DFT results

- [Ti(C₄H₄O₆)(OH)₂(H₂O)₂]⁰(aq), octahedral, singlet, ligand bound by 1 alcohol O and 1 carboxyl O, protonated at alcohol O and carboxyl O; ligand, in any protonation state: L-tartrate: B3LYP-D4/C-PCM with 12 explicit outer waters mean bond length from Ti to the ligand's alcohol O 1.863 Å, mean bond length from Ti to the ligand's carboxyl O 2.180 Å, mean bond length from Ti to hydroxide 1.819 Å, mean bond length from Ti to water 2.162 Å, number of hydrogen bonds donated to the outer waters 6, number of hydrogen bonds accepted from the outer waters 6